Computed values

Calculations on P42/nmc-phase HfO2 whose cation sites are 6.25% Cd and whose O sites are 3.12% vacant, the vacancies compensating the dopant (σ = 0, single SQS configuration, Hf30Cd2O62) with HSE06 on r2SCAN+rVV10 geometries (remark: not checked against measurements; the tetragonal cell is distorted, and is tetragonal only on average) yield a computed energy band gap (counting any defect levels) of 5.17 eV.

Calculations on calcium- and germanium-codoped wurtzite AlN, with 12.5% and 12.5% of cation sites occupied, respectively (σ = 0, single SQS configuration, Al36Ca6Ge6N48) with LDA (remark: the same calculation in HSE06 missed its lab check) yield a computed energy band gap (counting any defect levels) of 1.91 eV.

Calculations on Sc-substituted wurtzite GaN (41.7% of all cation sites) with neighboring c-plane cation layers filled one by one (Ga28Sc20N48 supercell, cell shape and volume relaxed to zero stress) with HSE06 (remark: this method missed its lab check) yield a computed energy band gap (counting any defect levels) of 3.62 eV.

Calculations on HfO2:Ti (Pca2₁, Ti on 12.5% of cation sites) ((111) film, 0% epitaxial strain, one Hf28Ti4O64 SQS supercell) with HSE06 on r2SCAN+rVV10 geometries (remark: not checked against measurements) yield a computed energy band gap (counting any defect levels) of 4.59 eV.